First-principles data

[ωB97X-D3(BJ)] gaseous Hf(Si(OSiH3)3)(CH3)2Cp: permanent electric dipole moment (μ) = 2.31 D
[ωB97X-D3(BJ)] gaseous SiBr2(OH)2: permanent electric dipole moment (μ) = 0.47 D